DFT results

With OFR2, we obtain for MgAu3 [No. 139] a density of states within about 0.2 eV of the Fermi level of 0.293 states/eV per atom and a mean Fermi velocity of 11.54 10⁵ m/s. With SevenNet-0 (machine-learned potential), we obtain for GaInTi4 [No. 12] (remark: doubtful: it relaxed to a cell whose proportions differ from the given one's by over 8%) a lowest optical phonon at the zone centre (negative if imaginary) of 34.26 cm⁻¹. With LAK, we obtain for CoIrRu [No. 156] a density of states within about 0.2 eV of the Fermi level of 0.799 states/eV per atom, a spin polarisation near the Fermi level of -3.31 % and a largest spin moment on one atom of 2.219 μB. Calculations on RhRuMnGe [No. 216] (-1% biaxial strain parallel to (001)) with PBEsol+DMFT yield a largest lasting moment of a d shell in the paramagnet of 3.637 μB and a largest instantaneous moment of a d shell of 3.788 μB.